First-principles data

Pd diffusion along the Σ3 (111)[1-10] symmetric tilt grain boundary in fcc Cu; r²SCAN (remark: this method missed its lab check); diffusion barrier of the Pd_CuV_Cu pair along [1-10]: 0.88 eV; diffusion barrier of the Pd_CuV_Cu pair along [11-2]: 0.88 eV